Calculated properties

crystal	symmetry	method	bulk modulus B_0 [GPa]
As1 Na3 S3	P213	r²SCAN+rVV10	27
CoNbO4	C2/m	DFT (r2SCAN)	195